- glassy As2Se3, reaction As-Se + H2 → As-H + H-Se of one molecule with one As-Se bond, at one 2.44 Å bond picked for a low transition state, with the attacked As bonded to 3 Se, and the leaving Se to 2 As at an angle of 84° to the bond: r²SCAN+rVV10 (remark: a learned potential made the glass; other bonds change too) zero-point correction to the transition-state energy (relative to the free gas and the empty glass) 0.08 eV
- amorphous CaMgSi2O6, reaction Si-O + NH3 → Si-NH2 + H-O of one molecule with one Si-O bond, at one 1.6 Å bond picked as typical, with the attacked Si bonded to 4 O, and the leaving O to 1 Si, 1 Mg and 1 Ca at angles of 118° and 144° to the bond: r²SCAN+rVV10 (remark: a learned potential made the glass; other bonds change too; leaves out any barrier to the bond's final parting) zero-point correction to the transition-state energy (relative to the free gas and the empty glass) 0.07 eV
- amorphous Hf2Si2O5N2, reaction Si-O + HBr → Si-Br + H-O of one molecule with one Si-O bond, at one 1.6 Å bond picked for a low transition state and for a low product, with the attacked Si bonded to 3 O and 1 N, and the leaving O to 1 Si and 1 Hf at an angle of 137° to the bond: r²SCAN+rVV10 (remark: a learned potential made the glass; the highest of 2 saddles; rough, as the saddle's unstable mode wasn't resolved; the attacked bond doesn't fully break) zero-point correction to the transition-state energy (relative to the free gas and the empty glass) 0.11 eV
- amorphous TiSi2O6, reaction Ti-O + NH3 → Ti-NH2 + H-O of one molecule with one Ti-O bond, at one 1.82 Å bond picked for a low transition state, with the attacked Ti bonded to 4 O, and the leaving O to 2 Ti at an angle of 131° to the bond: r²SCAN+rVV10 (remark: a learned potential made the glass; other bonds change too; a higher saddle may lie on the way) zero-point correction to the transition-state energy (relative to the free gas and the empty glass) -0.04 eV